With a collision-limit estimate on CCSD(T)//PBE0-D3(BJ), we obtain for the gas-phase reaction GaMe(NMe2)2 → GaMe(NMe2) + NMe2 (remark: not checked against measurements) a log₁₀ of the upper-bound high-pressure-limit rate coefficient in s⁻¹ at 200 °C of -16.1, a log₁₀ of the upper-bound high-pressure-limit rate coefficient in s⁻¹ at 300 °C of -9.9 and a log₁₀ of the upper-bound high-pressure-limit rate coefficient in s⁻¹ at 400 °C of -5.5. With a collision-limit estimate on CCSD(T)//PBE0-D3(BJ), we obtain for the gas-phase reaction Ta(OMe)5 → Ta(OMe)4 + OMe (remark: not checked against measurements) a log₁₀ of the upper-bound high-pressure-limit rate coefficient in s⁻¹ at 200 °C of -28.9, a log₁₀ of the upper-bound high-pressure-limit rate coefficient in s⁻¹ at 300 °C of -20.5 and a log₁₀ of the upper-bound high-pressure-limit rate coefficient in s⁻¹ at 400 °C of -14.6.